Within transition-state theory on optB88-vdW//r²SCAN+rVV10, MoO2Cl2 adsorbed on a full inhibitor layer of 2,2,6,6-tetramethyl-3,5-heptanedione (enol) (bound by Hthd + NH2* → C11H19O2* + NH3; 1.7 per nm²), less one molecule per cell, on amorphous Si3N4, surface groups: 4.3 NH2/nm² + 4.3 NH/nm² (surface cell area 1.16 nm², p = 10 Pa) (remark: not checked against measurements; one patch of a glass that a learned potential made; the reference layer relaxed to a lower form; the slab has a lower form; with estimated vibrations) is found to have a log10 θ_eq of the intact molecule at 400 °C, neglecting reactions of -4.2. Methoxo(methyl)bis(methylcyclopentadienyl)hafnium adsorbed on a full inhibitor layer of trimethoxy(propyl)silane (bound by Si(nPr)(OMe)3 + H* → SiC5H13O2* + CH4O; 2.5 per nm²) on amorphous HfO2 with 6.7 OH per nm² (1.19 nm² cell, gas at 10 Pa) was studied in transition-state theory on HSE06-D3(BJ)//r²SCAN+rVV10 (remark: not checked against measurements; one patch of a glass that a learned potential made; with estimated vibrations), where its log10 θ_eq of the intact molecule at 250 °C, neglecting reactions equals -7.6. Within transition-state theory on r²SCAN+rVV10, H2O adsorbed on a full inhibitor layer of HCOOH (bound by HCOOH → CHO2* + ½ H2; 7.6 per nm²) on bare Ru(0001) (1.57 nm² cell, gas at 10 Pa) (remark: this method missed its lab check on layers' densities and losses) is found to have a log10 θ_eq of the intact molecule at 250 °C, neglecting reactions of -3.2. Within transition-state theory on optB88-vdW//r²SCAN+rVV10, MoCl5 adsorbed on a full inhibitor layer of 1,2-ethanedithiol (bound by ethanedithiol → C2H4* + 2 S* + H2; 2.0 per nm²) on bare W(110) surface (surface cell area 1.48 nm², p = 10 Pa) (remark: not checked against measurements; with estimated vibrations) is found to have a log10 θ_eq of the intact molecule at 400 °C, neglecting reactions of -5.4. GeCl4 adsorbed on amorphous SiO2 with 4.1 OH per nm² (1.45 nm² cell, gas at 10 Pa) was studied in transition-state theory on ωB97M-V//r²SCAN+rVV10 (remark: not checked against measurements; one patch of a glass that a learned potential made; the reference surface relaxed to a lower form; the slab has a lower form), where its log10 θ_eq of the intact molecule at 250 °C, neglecting reactions equals -6.7. Within transition-state theory on r²SCAN+rVV10, (diisopropylamino)silane adsorbed on bare Mo(110) surface (surface cell area 1.12 nm², p = 10 Pa) is found to have a log10 θ_eq of the intact molecule at 250 °C, neglecting reactions of 0.0. 1,2-ethanedithiol adsorbed on amorphous Al2O3 with 7.2 OH per nm² (1.11 nm² cell, gas at 10 Pa) was studied in transition-state theory on optB88-vdW//r²SCAN+rVV10 (remark: not checked against measurements; one patch of a glass that a learned potential made; the slab has a lower form), where its log10 θ_eq of the intact molecule at 250 °C, neglecting reactions equals -4.0.